First-principles data

Q: What does RPBE ΔSCF on r²SCAN+rVV10 geometries give for a surface Rh atom (bonded to H and 9 Rh, and to Al of the adsorbate; 0.1 Å above the adsorbate-free surface's top heavy atom; one of 3 alike) beside intact adsorbed AlH3(NMe3) on bare (111)-oriented rhodium surface (coverage 1.01 per nm²) (remark: its lab check passed, but had no case like this; partly dissociated, with a bond stretched by over 18%)?
A: The core-level Rh 3d5/2 binding energy (from the Fermi level, calibrated to one measured line) is 307.25 eV and the core-level Rh 3d5/2 binding-energy shift (relative to the substrate's own line) is 0.03 eV.